First-principles data

Calculations on the reaction SiBrI3* → SiBrI2* + I* on Si-terminated C54-TiSi2(111) with rev-vdW-DF2 (remark: this method missed its lab check) yield a forward activation barrier from the adsorbed reactant of 0.10 eV and an E_TS relative to the gas-phase reactant of -0.65 eV.

Calculations on the reaction Ta(NH3)Br3* → Ta(NH3)Br2* + Br* on N-terminated ε-TaN(10-11) with r2SCAN+rVV10//rev-vdW-DF2 (remark: the same calculation in rev-vdW-DF2 missed its lab check) yield a forward activation barrier from the adsorbed reactant of 0.20 eV.

Calculations on the reaction CH2CH2OH* → CH2CHOH* + H* on Rh(111) with rev-vdW-DF2 (remark: this method missed its lab check) yield a forward activation barrier from the adsorbed reactant of 0.54 eV.

Calculations on the reaction cyclo[C(CH2CH3)(SiH2)CHCHCHCH]* → (EtCp)* + SiH2* on Ni/Si-terminated NiSi(111) with optB88-vdW//rev-vdW-DF2 (remark: the same calculation in rev-vdW-DF2 missed its lab check; a lower path, on which other bonds change too, may exist) yield a forward activation barrier from the adsorbed reactant of 0.85 eV.

Calculations on the reaction AlH(acac)* → Al(acac)* + H* on Al/Sc-terminated Al3Sc(111) (acac: acetylacetonate) with optB88-vdW//rev-vdW-DF2 (remark: the same calculation in rev-vdW-DF2 missed its lab check) yield a forward activation barrier from the adsorbed reactant of 0.39 eV.

Calculations on the reaction CH3N* → CH2N* + H* on Ir(111) with rev-vdW-DF2 (remark: this method missed its lab check) yield a forward activation barrier from the adsorbed reactant of 1.03 eV.

With r2SCAN+rVV10//rev-vdW-DF2, we obtain for the reaction Ru(chd)(CO)* → Ru(chd)* + CO* on Ru(10-15) (chd: 1,3-cyclohexadiene) (remark: the same calculation in rev-vdW-DF2 missed its lab check) a forward activation barrier from the adsorbed reactant of 0.22 eV.

With r2SCAN+rVV10//rev-vdW-DF2, we obtain for TaCl₅(a) → TaCl₄(a) + Cl(a) on the Si-terminated (101̄2) face of TaSi₂ (remark: the same calculation in rev-vdW-DF2 missed its lab check) a forward activation barrier from the adsorbed reactant of 0.27 eV and an E_TS relative to the gas-phase reactant of -1.59 eV.

With RPBE//rev-vdW-DF2, we obtain for the reaction AlBrI* → AlBr* + I* on Al-terminated Al3Ti(110) a forward activation barrier from the adsorbed reactant of 0.21 eV.

With r2SCAN+rVV10//rev-vdW-DF2, we obtain for the reaction HCHO* → HCO* + H* on Si-terminated IrSi(011) (axes b < a < c) (remark: the same calculation in rev-vdW-DF2 missed its lab check) a forward activation barrier from the adsorbed reactant of 0.73 eV and an E_TS relative to the gas-phase reactant of -1.44 eV.

Calculations on CH₂CHCHC(ads) → CHCHCHC(ads) + H(ads) on IrAl(110) with mixed Al/Ir termination with rev-vdW-DF2 (remark: this method missed its lab check) yield a forward activation barrier from the adsorbed reactant of 0.75 eV.

With RPBE//rev-vdW-DF2, we obtain for CH₃N(C)CH₃* dissociation to CH₃N(C)CH₂* + H* at the (111) surface of copper a forward activation barrier from the adsorbed reactant of 1.88 eV.

With rev-vdW-DF2, we obtain for SiBrCl₂(ads) → SiBrCl(ads) + Cl(ads) on Si-terminated tetragonal WSi₂(112) (remark: this method missed its lab check) a forward activation barrier from the adsorbed reactant of 0.17 eV.

Calculations on the reaction SiCl₃F* → SiCl₃* + F* on Ru/Si-terminated CsCl-type RuSi(110) with RPBE//rev-vdW-DF2 (remark: the path may rise further; only an estimate, as no saddle converged; the reactant is unbound in this method, so this means little) yield a forward activation barrier from the adsorbed reactant of 1.32 eV.

Calculations on the elementary step SiBr₃* → SiBr₂* + Br* on the Si-terminated (210) surface of TiSi (cell with b < c < a) with RPBE//rev-vdW-DF2 yield a forward activation barrier from the adsorbed reactant of 0.08 eV.

With r2SCAN+rVV10//rev-vdW-DF2, we obtain for CoH(PF₂)(PF₃)(ads) → Co(PF₂)(PF₃)(ads) + H(ads) on CoAl(110) with mixed Al/Co termination (remark: the same calculation in rev-vdW-DF2 missed its lab check; the slab's lower magnetic state isn't used) a forward activation barrier from the adsorbed reactant of 0.15 eV.

With optB88-vdW//rev-vdW-DF2, we obtain for the loss of the Cl ligand (Al(acac)Cl* → Al(acac)* + Cl*) over Al/Ni-terminated NiAl(110) (acac: acetylacetonate) (remark: the same calculation in rev-vdW-DF2 missed its lab check; the top lies below the separated reactants or products) a forward activation barrier from the adsorbed reactant of 0.62 eV.

Calculations on the reaction SiHBr* → SiH* + Br* on Si-terminated ZrSi2(021) (axes c < a < b) with r2SCAN+rVV10//rev-vdW-DF2 (remark: the same calculation in rev-vdW-DF2 missed its lab check) yield a forward activation barrier from the adsorbed reactant of 0.32 eV.

Calculations on the reaction SiCl2OC(CH3)(CHC(CH3)(O))* → acac* + SiCl2* on Si-terminated MnP-type RhSi(011) (axes b < a < c) (acac: acetylacetonate) with rev-vdW-DF2 (remark: this method missed its lab check; the saddle has no imaginary mode on a rigid slab) yield a forward activation barrier from the adsorbed reactant of 0.99 eV.

With r2SCAN+rVV10//rev-vdW-DF2, we obtain for the reaction CF2* → CF* + F* on Co(0001) (remark: the same calculation in rev-vdW-DF2 missed its lab check) a forward activation barrier from the adsorbed reactant of 0.27 eV.

With r2SCAN+rVV10//rev-vdW-DF2, we obtain for CH₃NC(CH₃)NCH₂(a) → CH₃NC(CH₃)NCH(a) + H(a) on the Al-terminated (100) face of RuAl (remark: the same calculation in rev-vdW-DF2 missed its lab check) a forward activation barrier from the adsorbed reactant of 1.57 eV and an E_TS relative to the gas-phase reactant of -1.89 eV.

Calculations on decomposition of adsorbed RhCl(CO)₂ to adsorbed RhCl(CO) and adsorbed CO on Al/Rh-terminated RhAl(110) with RPBE//rev-vdW-DF2 (remark: it probably has a faster way to split) yield a forward activation barrier from the adsorbed reactant of 0.19 eV and an E_TS relative to the gas-phase reactant of -1.68 eV.

With r2SCAN+rVV10//rev-vdW-DF2, we obtain for the reaction C2H5* → CH3* + CH2* on Si-terminated NbSi2(10-12) (remark: the same calculation in rev-vdW-DF2 missed its lab check; the surface itself rearranges) a forward activation barrier from the adsorbed reactant of 1.89 eV.

Calculations on dissociation of adsorbed CH₃CHCHCH into adsorbed CH₃CCHCH and an adsorbed H atom on Si-terminated PtSi(011) (axes b < a < c) with RPBE//rev-vdW-DF2 (remark: the barrier may be too low, as DFT didn't follow the whole path) yield a forward activation barrier from the adsorbed reactant of 1.55 eV.

Calculations on CH₂CHCHC* dissociation to CHCHCHC* + H* at the (110) surface of molybdenum with rev-vdW-DF2 (remark: this method missed its lab check) yield a forward activation barrier from the adsorbed reactant of 0.32 eV.

With optB88-vdW//rev-vdW-DF2, we obtain for decomposition of adsorbed CHCCHCHC to adsorbed CCHCHC and adsorbed CH on the Ni(111) surface (remark: the same calculation in rev-vdW-DF2 missed its lab check) a forward activation barrier from the adsorbed reactant of 1.18 eV.

With rev-vdW-DF2, we obtain for the reaction CH2OH* → HCHO* + H* on Mo/Si-terminated tetragonal MoSi2(110) (remark: this method missed its lab check) a forward activation barrier from the adsorbed reactant of 0.66 eV.

Calculations on the reaction TaCp(CO)4* → TaCp(CO)3* + CO* on Al-terminated Al3Ta(110) with optB88-vdW//rev-vdW-DF2 (remark: the same calculation in rev-vdW-DF2 missed its lab check) yield a forward activation barrier from the adsorbed reactant of 0.21 eV and an E_TS relative to the gas-phase reactant of -0.68 eV.

Calculations on Ti(CH₃)(NH₃)Cl₃(ads) → Ti(CH₃)(NH₂)Cl₃(ads) + H(ads) on TiN(100) with mixed N/Ti termination with optB88-vdW//rev-vdW-DF2 (remark: the same calculation in rev-vdW-DF2 missed its lab check) yield a forward activation barrier from the adsorbed reactant of 1.45 eV.

Calculations on the reaction cyclo[CH2CH2CH2CH2CH2CH2]* → cyclo[CH2CH2CH2CH2CH2CH]* + H* on W(110) with RPBE//rev-vdW-DF2 (remark: the reactant is unbound in this method, so this means little) yield a forward activation barrier from the adsorbed reactant of 0.92 eV.

With RPBE//rev-vdW-DF2, we obtain for the reaction Hf(N(CH3)2)3(NH2)* → Hf(N(CH3)2)3* + NH2* on Hf/N-terminated HfN(100) a forward activation barrier from the adsorbed reactant of 1.05 eV.

Calculations on the reaction cyclo[CCCCHCH]* → CCHCHCC* on Sc/Si-terminated ScSi(010) (axes c < a < b) with r2SCAN+rVV10//rev-vdW-DF2 (remark: the same calculation in rev-vdW-DF2 missed its lab check) yield a forward activation barrier from the adsorbed reactant of 1.15 eV.